First-principles data

## CsNaSn2Se5 (space group P-1)
r2SCAN+rVV10 results
energy of formation: -0.8 eV per atom